beta-ZrF$_4$ (100), top Zr atom (originally bonded to 6 F) carrying 2 OCH3 (the surface has 2 F fewer), 1.54 nm^2 surface supercell / r2SCAN+rVV10 (remark: a state may be metastable) / net Bader charge on the Zr atom: 2.77 e / sum of the Bader charges of the ligands: -1.13 e / distance the Zr atom is displaced outwards: 0.02 Å / length of the shortest bond between Zr and a surface atom: 2.07 Å / CN of Zr to the surface (remaining bonds, excluding ligands): 4
beta-ZrF$_4$ (-111), top Zr atom (originally bonded to 6 F) carrying 2 HCOO (the surface has 2 F fewer), 1.80 nm^2 surface supercell / r2SCAN+rVV10 / net Bader charge on the Zr atom: 2.83 e / sum of the Bader charges of the ligands: -1.27 e / distance the Zr atom is displaced outwards: 0.15 Å / length of the shortest bond between Zr and a surface atom: 2.07 Å / CN of Zr to the surface (remaining bonds, excluding ligands): 4